Calculated properties

Compound	Space group	Functional	ΔEf [eV/atom]
Zn₂Cd₃S₃Te₂	R3m	r2SCAN	-0.68